{"formula": "TlInTe5", "sg": "I-4", "case": "I-4 order with 33% unlike pairs", "xc": "PBE+D3(BJ)", "E − E(I-4 order, 100% unlike pairs) [meV per atom]": -0.927}